DFT results

Calculations on the In(Ge)–V(Ge) center in diamond-cubic germanium (at the measured lattice, charge -2, spin 1/2, about C2h symmetry, nucleus: Ge with 4 Ge at 2.44 to 2.46 Å, 2.46 Å from the atom with the most spin, mean of 4 alike) with r2SCAN on HSE06 geometries (remark: probably depends on the cell's size; sensitive to the k-mesh) yield a net spin on the atom (in its Voronoi cell) of 0.021 electrons.